First-principles data

We ran PBEsol on a neutral Te vacancy (site 2 of 4) in ordered W0.25Mo0.75Te2 in No. 187 (36-atom supercell, referenced to the pure elements) (remark: doubtful: it includes the strain energy of another functional's geometry) and found that its E_f is 2.1 eV.